We ran rev-vdW-DF2//r2SCAN+rVV10 on the etch step (*N)2(*NH)SiH + HF(g) + NH3(g) → (*N)(*NH)SiHF + *NH + NH3(g) (HF breaking the Si-N back bond (to *N), with NH3 as the proton's relay) on β-Si3N4(0001) with 6.0 Si-H and 6.0 NH per nm² (1.50 nm² cell) (remark: not checked against measurements) and found that its E_coads (both molecules before reaction, negative when bound) is -1.11 eV, its ΔE (separated reactants → separated products) is 0.08 eV, its energy of reaction for the most favourable site examined, with reactants and products at infinite separation is -0.39 eV and its reaction energy from separated reactants to adsorbed products is -0.23 eV.
We ran HSE06-D3(BJ)//r2SCAN+rVV10 on the etch step (*Si)(*SiH)Si(OH)2 + H2O(g) + NH3(g) → (*SiH)Si(OH)3 + *SiH + NH3(g) (H2O breaking the Si-Si back bond, with NH3 as the proton's relay; once the site has reacted with 1 H2O) on Si(110) surface with each topmost Si atom bonded to one H atom (1.25 nm² cell) (remark: not checked against measurements) and found that its E_coads (both molecules before reaction, negative when bound) is -1.00 eV, its ΔE (separated reactants → separated products) is -1.37 eV, its energy of reaction for the most favourable site examined, with reactants and products at infinite separation is -1.42 eV, its reaction energy from separated reactants to adsorbed products is -1.47 eV and its desorption energy of the gas-phase product is 0.10 eV.
We ran HSE06-D3(BJ)//r2SCAN+rVV10 with a ωB97M-V cluster correction on the etch step (*Ge)GeHCl2 + HF(g) + H2O(g) → *GeH + GeHCl2F(g) + H2O(g) (HF breaking the last Ge-Ge back bond, with H2O as the proton's relay) on Ge(111), with one H on each top Ge atom (1.25 nm² cell) (remark: not checked against measurements) and found that its E_coads (both molecules before reaction, negative when bound) is -0.74 eV, its ΔE (separated reactants → separated products) is 0.33 eV, its reaction energy from separated reactants to adsorbed products is -0.22 eV and its product desorption energy (total for both gas molecules) is 0.55 eV.
We ran ωB97M-V//r2SCAN+rVV10 with a CCSD(T) cluster correction on the etch step (*O)SiF3 + HF(g) + NH3(g) → *OH + NH3(g) + SiF4(g) (HF breaking the last Si-O back bond, with NH3 as the proton's relay; once the site has reacted with 1 HF) on amorphous SiO2 with 4.1 OH per nm² (at a site where one Si atom starts bonded to F at 1.56, F at 1.57, F at 1.57, O at 1.59 Å, 1.45 nm² cell) (remark: not checked against measurements; a proton is already shared or passed in the adsorbed state; one patch of a glass that a learned potential made; one site of one small amorphous model; the surface is metastable, as it has a lower form) and found that its E_coads of both molecules before reaction (negative if bound) is -1.38 eV.
We ran ωB97M-V//r2SCAN+rVV10 on the etch step *TiF2 + *O + HF(g) + H2O(g) → *TiF2-F + *O-H + H2O(g) (HF splitting its H-F bond over TiF2 and O, with H2O as the proton's relay) on fluorinated rutile TiO2(110) surface with 5.2 terminal and 5.2 bridging F atoms per nm² (at a site where one Ti atom starts bonded to O at 1.86, O at 1.90, O at 1.90, O at 2.02, F at 1.97, F at 1.97 Å, 1.15 nm² cell) (remark: not checked against measurements; sensitive to the slab's thickness; the surface is metastable, as it has a lower form) and found that its E_coads of both molecules before reaction (negative if bound) is -0.80 eV and its ΔE_rxn (separated reactants → separated products) is 0.55 eV.
When the etch step *Ta + *OH + HCl(g) + H2O(g) → *Ta-Cl + H2O(g) + H2O(g) (HCl turning OH into H2O, with H2O as the proton's relay) on a-Ta2O5 surface with OH coverage of 4.7 nm⁻² (at a site with one Ta that starts bonded to O at 1.90, O at 1.90, O at 1.90, O at 2.04, O at 2.09 and O at 2.10 Å, 1.27 nm² cell) is calculated with r2SCAN+rVV10 (remark: not checked against measurements; one patch of a glass that a learned potential made; the surface is metastable, as it has a lower form), the E_coads (both molecules before reaction, negative when bound) is -1.24 eV, the ΔE (separated reactants → separated products) is 0.77 eV, the energy of reaction for the most favourable site examined, with reactants and products at infinite separation is -0.42 eV and the reaction energy from separated reactants to adsorbed products is -1.21 eV.
When the etch step *SnF2 + *O + HF(g) + HF(g) → *SnF2-F + *O-H + HF(g) (HF splitting its H-F bond over SnF2 and O, with a second HF as the proton's relay) on fluorinated rutile SnO2(110), with 4.7 terminal F and 4.7 bridging F per nm² (at a site with one Sn that starts bonded to O at 2.02, O at 2.02, O at 2.03, O at 2.03, F at 2.08 and F at 2.08 Å, 1.29 nm² cell) is calculated with rev-vdW-DF2//r2SCAN+rVV10 (remark: not checked against measurements; sensitive to the slab's thickness), the E_coads (both molecules before reaction, negative when bound) is -0.68 eV, the ΔE (separated reactants → separated products) is 1.08 eV, the reaction energy from separated reactants to adsorbed products is 0.46 eV and the desorption energy of the gas-phase product is 0.62 eV.
We ran RPBE//r2SCAN+rVV10 on the etch step (*GeH)(*Si)2Si(OH) + HF(g) + HF(g) → (*GeH)(*Si)SiF(OH) + *SiH + HF(g) (HF breaking the Si-Si back bond, with a second HF as the proton's relay) on Si0.5Ge0.5(100) with each Si–Ge dimer capped by OH at Si and H at Ge, alternating sides along the row (at the Si that starts bonded to O at 1.66, Si at 2.35, Si at 2.36 and Ge at 2.47 Å, whose 2.35 Å bond breaks, 1.22 nm² cell) (remark: not checked against measurements; one random arrangement of the alloy) and found that its E_coads (both molecules before reaction, negative when bound) is -0.68 eV, its ΔE (separated reactants → separated products) is -0.09 eV, its energy of reaction for the most favourable site examined, with reactants and products at infinite separation is -0.52 eV and its reaction energy from separated reactants to adsorbed products is -0.24 eV.
When the etch step *Zn + *SH + HF(g) + H2O(g) → *Zn-F + H2O(g) + H2S(g) (HF turning SH into H2S, with H2O as the proton's relay) on cubic (zinc-blende) ZnS(110) with one H2S per top Zn, 1/3 dissociated as SH + H (1.22 nm² cell) is calculated with r2SCAN+rVV10 (remark: not checked against measurements; the reference surface relaxed to a lower form), the E_coads of both molecules before reaction (negative if bound) is -1.20 eV and the energy of reaction at the most favorable site found, from isolated reactants to desorbed products is 0.12 eV.